double perovskite MoCaBa₂O₆ | r2SCAN | magnetic moment: 0.00 μB/atom